First-principles data

With r2SCAN, we obtain for BaZrN$_2$ (barium zirconium nitride) (P4/nmm, No. 129) a ΔH$_f$ of -1.53 eV/atom.